Computed values

C3SiTaV (space group P3m1)
functional: HSE06
remark: doubtful: it includes the strain energy of another functional's geometry
formation energy per atom: 0.0 eV/atom

Fe4ReV5 (space group P4/mmm)
functional: r2SCAN
remark: doubtful
formation energy per atom: -0.1 eV/atom